First-principles data

Crystal & Space group & Functional & Remark & Excess enthalpy over a mechanical mixture of C2/m GaS and C2/m AlS [meV/atom] \\
\hline
Al5GaS6 & No. 8 & TPSSh & doubtful: it includes the strain energy of another functional's geometry & -1.158 \\
AlGa2S3 & Cm & LDA & doubtful: it includes the strain energy of another functional's geometry & -8.061 \\